ZrPdGe in Pnma, No. 62 by r²SCAN => cell volume per atom 17 A^3/atom
Lu2CdSe4 in Fd-3m, No. 227 by HSE06+D3 => cell volume per atom 27 A^3/atom
BiHg3Se4Br in P63mc, No. 186 by r2SCAN+D4 => cell volume per atom 29 A^3/atom
Bi2SiTeO8 in P-1, No. 2 by r²SCAN => cell volume per atom 12 A^3/atom